DFT results

| Crystal | Space group | Case | Functional | Result |
|---|---|---|---|---|
| Cl4 I2 Rb2 Te1 | I4/m, tetragonal | - | GGA-PBEsol | elastic constant C13 6.91 GPa; elastic constant C33 14.80 GPa; elastic constant C44 4.93 GPa; Poisson's ratio (Hill average) 0.291; longitudinal speed of sound in a polycrystal 1.984 km/s; transverse speed of sound in a polycrystal 1.078 km/s |
| Hf4ScGaN2 | P-6m2 | +2% uniaxial strain along [1-100] | PET-MAD-S 1.6 (machine-learned potential) | volume 17 Å³ per atom |
| ordered Cd0.5Zn0.5Se | P3m1, trigonal | (0001)-plane biaxial strain: -3.6%, cell clamped out of plane | GGA-PBEsol | lowest optical phonon at the zone centre (negative if imaginary) 30.74 cm⁻¹ |
| ordered YTa0.5Nb0.5N2O | Pm, monoclinic | - | LAK | calculated band gap 2.8 eV |